## product complex of the gas-phase silylation Ru(dmpd)2 + SiH4 → Ru(SiH3)(dmpd) + Hdmpd, singlet; Hdmpd: 2,4-dimethyl-1,3-pentadiene, dmpd: 2,4-dimethylpentadienyl
PBE0-D3(BJ)//ωB97X-D3(BJ) results
remark: not checked against measurements
H(298 K) − ΣH(free reactants, 298 K): -85.2 kJ/mol

## bare Si(100), with buckled dimers (p(2×2)), C atom (bonded to O and Co, and to Si of the surface) of intact adsorbed Co(CO)3(NO), coverage 0.85 per nm²
r²SCAN ΔSCF on r²SCAN+rVV10 geometries results
remark: not checked against measurements; less sure, as electrons probably drifted into a level that the hole pulls down
C 1s core-level shift with respect to the C atom bound to O and Co in gaseous Co(CO)3(NO): -2.70 eV
final-state (screening) part of the C 1s shift (relative to C bonded to O and Co in gaseous Co(CO)3(NO)): -2.75 eV

## Si-terminated TiSi(210) (lattice constants b < c < a) with adsorbed CH3CH2CH2
RPBE//rev-vdW-DF2 results
remark: the same calculation in rev-vdW-DF2 missed its lab check
formation energy relative to CH4(g) and H2(g): 2.74 eV

## Al3Zr (space group I4/mmm), Ti_Al center, the 4e Al site, D023 structure
DFT (PBEsol) results
remark: not checked against measurements
E_f − E_f,min for Ti sites, Al-rich limit bounded by zero native defect formation energy: 2.78 eV
E_f − E_f,min for Ti sites, Zr-rich limit bounded by zero native defect formation energy: 0.00 eV
formation energy relative to the most stable Ti site, at the midpoint of the chemical potential range: 1.04 eV

## amorphous InGaZnO4 of low density (5.53 g/cm³), O atom (bonded to 1 In and 2 Ga; 3.79 Å from the defect) at interstitial H (charge -1; as a hydroxyl; nearest metals Ga at 2.4 Å, Zn at 2.5 Å, In at 3.1 Å, Ga at 3.4 Å and Zn at 3.6 Å)
r2SCAN meta-GGA results
remark: such values missed their lab check; a learned potential made the glass; metals trap two of the electrons, and in HSE06 such forms are almost never as stable as charge +1; includes a lasting rearrangement of the glass
¹⁷O QCC (C_Q): 5.25 MHz
electric field gradient asymmetry parameter: 0.76

## perovskite modification of GdScO3, (001) film at +3% biaxial strain, space group Cc, pseudocubic axes a ≤ b, single domain at 0 K and fixed strain
DFT-LDA results
remark: not checked against measurements
average static dielectric constant: 19.2
static εr perpendicular to the film surface: 17.8
εs along a: 19.9
b-axis static dielectric constant: 20.0
static permittivity εc: 17.8

## methylated a-SiO2 (SiOCH model) with 2.8 Si-CH3 and 1.4 OH per nm², reaction [C2H2O2]H* + RuO4 → [C2H2O2]ORuO2(OH)* at a full inhibitor layer of acetic acid (bound by AcOH + OH* → C2H3O2* + H2O; 0.7 per nm²), 1.45 nm² cell
optB88-vdW//r²SCAN+rVV10 results
remark: not checked against measurements; one patch of a glass that a learned potential made; the slab may have a lower form
apparent barrier (transition state vs. separated reactants): 0.76 eV
activation energy from the adsorbed state: 1.46 eV
reaction energy from the separated reactants to the adsorbed products: -0.71 eV

## amorphous oxide with a metal composition of In:Ga:Zn = 1:4:1, O atom (bonded to 1 In and 3 Ga at 1.94 to 2.28 Å), defect-free, quenched sample 2
r2SCAN meta-GGA results
remark: such values missed their lab check; a learned potential made the glass
¹⁷O QCC (C_Q): 1.52 MHz
electric field gradient asymmetry parameter: 0.09

## α-AlF3(01-12) with one added AlF3 unit, reaction Al* + F* + HCOOH(g) → Al(HCOO)* + HF(g) at the added Al atom (originally bonded to 5 F), 1.92 nm² cell
RPBE//r²SCAN+rVV10 results
remark: not checked against measurements; a state may be metastable
reaction energy of the ligand's uptake: 0.13 eV

## one W atom on a perfect, vacancy-free 1T-PtSe2 ML sheet (freestanding)
rev-vdW-DF2 on r²SCAN+rVV10 geometries results
remark: not checked against measurements
ΔE‡ for passage through the sheet, relative to the landing site: 0.68 eV
through-plane migration barrier across the sheet from the deepest site: 0.92 eV

## WSi2 (space group I4/mmm), vacancy-mediated migration of Ag, on W's site, paired with a vacancy of W, rich limits set by the pure elements or spontaneous vacancies, ignoring other compounds
RPBE on r²SCAN geometries results
remark: the same calculation in r2SCAN missed its lab check; may not be converged with the cell's size; an upper bound; diffusion in real samples may be far faster
W-rich activation energy for diffusion via equilibrium vacancies: 9.05 eV
Si-rich activation energy for diffusion via equilibrium vacancies: 8.14 eV

## α-Al2O3(0001) (hydroxylated, 15.3 μ-OH/nm²), ordered monolayer of the aminosilane C22H49NSi (O-H* + R-SiMe2(NMe2) → O-SiMe2R* + HNMe2, R = octadecyl), 2.56 molecules per nm², 2 per cell
rev-vdW-DF2 results
remark: this kind of calculation missed its lab check
d_SAM (top uncoated-surface atom to top adsorbate atom, excl. H): 14.3 Å